DFT results

At the ωB97M-V/SMD//B3LYP-D4 with no outer waters level, [Ge(C2H4NO2)2(OH)2](aq) (octahedral, singlet, ligand bound by 2 amine N and 2 carboxyl O; ligand, in any protonation state: glycinate) shows a minimum Wiberg bond order between Ge and a carboxyl O of the ligand of 0.44, a highest WBI among the bonds from Ge to the ligand's carboxyl O atoms of 0.45, a lowest Wiberg bond order from Ge to the ligand's amine N of 0.46, a highest Wiberg bond order from Ge to the ligand's amine N of 0.47 and a germanium–hydroxo Wiberg bond order (WBO) of 0.67.